Within HISS, interstitial H near the interface of amorphous Al2O3 on SnO(001) (depth 0.0 Å in SnO from interface 1, O-bonded (1) at charge +1, Sn-bonded (1) at charge -1) (remark: one site in one model; a metastable level in HSE06; includes a wider rearrangement of the stack; the H stays a proton, with its electrons on the stack's own atoms; the same calculation in HSE06 missed its lab check) is found to have an E_t − E_v (0/-1), SnO of 0.02 eV.